We ran r2SCAN+rVV10 on CH4 adsorbed on hydroxylated α-quartz SiO2(0001) with 9.7 geminal OH groups per nm² (undissociated, 0.70 molecules/nm²) and found that its deformation energy of the surface is 0.00 eV, its deformation energy of the adsorbate is 0.00 eV, its interaction energy of the deformed adsorbate and surface is -0.16 eV, its nonlocal dispersion term of the adsorption energy is -0.10 eV, its zero-point energy change on adsorption is 0.03 eV and its highest harmonic wavenumber of the adsorbate is 3151 cm-1.